With r2SCAN, we obtain for neptunium diboride (P6/mmm) (remark: doubtful) a C44 of 206.1 GPa, a Poisson's ratio (Voigt–Reuss–Hill average) of 0.053, an isotropic aggregate V_P of 5.478 km/s, a v_t (polycrystal) of 3.764 km/s and a Debye temperature from elastic constants of 540.3 K. With HSE06, we obtain for Mn₄C₂PSe (P-6m2) (remark: doubtful) a C44 of 52.64 GPa, a Poisson's ratio (Voigt–Reuss–Hill average) of 0.285, an isotropic aggregate V_P of 5.483 km/s, a v_t (polycrystal) of 3.006 km/s and a Debye temperature from elastic constants of 419.4 K. With MACE-MPA-0 (machine-learned potential), we obtain for Zr2NiAu3 (P4mm) a C44 of 56.07 GPa and a Poisson's ratio (Voigt–Reuss–Hill average) of 0.387. With PET-OMat-S (machine-learned potential), we obtain for NaSbSe₂ (R-3m) a C44 of 19.12 GPa, a Poisson's ratio (Voigt–Reuss–Hill average) of 0.264, an isotropic aggregate V_P of 3.635 km/s, a v_t (polycrystal) of 2.058 km/s and a Debye temperature from elastic constants of 228.7 K. Calculations on Zr₄O₂SbS (P-6m2) with SevenNet-l3i5 (machine-learned potential) (remark: doubtful: it relaxed to a cell whose proportions differ from the given one's by over 8%) yield a C44 of 57.95 GPa, a Poisson's ratio (Voigt–Reuss–Hill average) of 0.383, an isotropic aggregate V_P of 5.603 km/s, a v_t (polycrystal) of 2.438 km/s and a Debye temperature from elastic constants of 324.3 K. Calculations on Mg2In3GaO8 (R-3m) with SevenNet-0 (machine-learned potential) yield a C44 of 48.13 GPa, a Poisson's ratio (Voigt–Reuss–Hill average) of 0.326, an isotropic aggregate V_P of 6.120 km/s, a v_t (polycrystal) of 3.111 km/s and a Debye temperature from elastic constants of 444.7 K. With MACE-MPA-0 (machine-learned potential), we obtain for CoNi₂Cu₂ (P-3m1) a C44 of 63.37 GPa, a Poisson's ratio (Voigt–Reuss–Hill average) of 0.309, an isotropic aggregate V_P of 5.644 km/s, a v_t (polycrystal) of 2.965 km/s and a Debye temperature from elastic constants of 439.2 K. Calculations on NbCrMo6 (P4/mmm) with PET-OMat-S (machine-learned potential) yield a C44 of 82.30 GPa, a Poisson's ratio (Voigt–Reuss–Hill average) of 0.316, an isotropic aggregate V_P of 6.160 km/s, a v_t (polycrystal) of 3.195 km/s and a Debye temperature from elastic constants of 426.2 K. With MACE-MPA-0 (machine-learned potential), we obtain for ordered InP₀.₅Sb₀.₅ (P-4m2) a C44 of 9.04 GPa, a Poisson's ratio (Voigt–Reuss–Hill average) of 0.395, an isotropic aggregate V_P of 3.283 km/s, a v_t (polycrystal) of 1.367 km/s and a Debye temperature from elastic constants of 157.1 K. Calculations on Ag3Mn3VS8 (R-3m) (on the lattice of Ag3Mn3VSe8) with PBEsol yield a C44 of -36.36 GPa and a highest spin magnetic moment among all atomic sites of 3.729 μ_B. Calculations on Ru₈Ga (I4/mmm) with PET-OMat-S (machine-learned potential) yield a C44 of 166.1 GPa, a Poisson's ratio (Voigt–Reuss–Hill average) of 0.285, an isotropic aggregate V_P of 6.044 km/s, a v_t (polycrystal) of 3.312 km/s and a Debye temperature from elastic constants of 456.7 K. Calculations on Zn4SeSTe2 (I-4) with SevenNet-l3i5 (machine-learned potential) yield a C44 of 28.88 GPa, a Poisson's ratio (Voigt–Reuss–Hill average) of 0.334, an isotropic aggregate V_P of 3.952 km/s, a v_t (polycrystal) of 1.972 km/s and a Debye temperature from elastic constants of 223.9 K. Calculations on Cu₂UF₆ (P321) with SevenNet-0 (machine-learned potential) yield a C44 of 14.88 GPa and a Poisson's ratio (Voigt–Reuss–Hill average) of 0.446. Calculations on TiZnAl (P63/mmc) with r2SCAN yield a C44 of 100.1 GPa, a Poisson's ratio (Voigt–Reuss–Hill average) of 0.199, an isotropic aggregate V_P of 6.871 km/s, a v_t (polycrystal) of 4.213 km/s and a Debye temperature from elastic constants of 557.7 K. Calculations on TiWMo₂Co₁₂ (P-6m2) with PET-OMat-S (machine-learned potential) yield a C44 of 105.9 GPa, a Poisson's ratio (Voigt–Reuss–Hill average) of 0.270, an isotropic aggregate V_P of 6.116 km/s, a v_t (polycrystal) of 3.435 km/s and a Debye temperature from elastic constants of 504.7 K. With EAM (force field), we obtain for Ta₈Ni (I4/mmm) a C44 of 84.13 GPa, a Poisson's ratio (Voigt–Reuss–Hill average) of 0.355, an isotropic aggregate V_P of 3.882 km/s, a v_t (polycrystal) of 1.841 km/s and a Debye temperature from elastic constants of 238.6 K.